Calculated properties

Compound & Space group & Theory & Remark & min. phonon freq. (imag. as negative) [cm⁻¹] \\
\hline
Bi2Ba2O5 & P4/mmm & r2SCAN & has imaginary modes & -124 \\